{"formula": "LiLaTi2O6", "sg": "I-42m", "case": "at 4.5 GPa", "xc": "DFT (r2SCAN)", "remark": "doubtful", "hole effective mass (harmonic mean over directions) [m₀]": 2.459}
{"formula": "La2PbHfO6", "sg": "R-3", "case": "external pressure of 8 GPa", "xc": "vdW-DF-cx", "theoretical bandgap [eV]": 2.04}
{"formula": "goethite (HFeO2)", "sg": "Pnma", "xc": "DFT (PBE)", "magnetic moment [μ_B/atom]": 0.00}
{"formula": "Ba2SnTiO6", "sg": "P4/mmm", "case": "external pressure of 3 GPa", "xc": "DFT (PBEsol)", "unit-cell parameter a [Å]": 5.691, "lattice parameter c [Å]": 4.041, "D_calc [g/cc]": 6.818, "average nearest-neighbor distance [Å]": 2.156, "mean distance between the barium site and the 12 closest atoms [Å]": 2.850}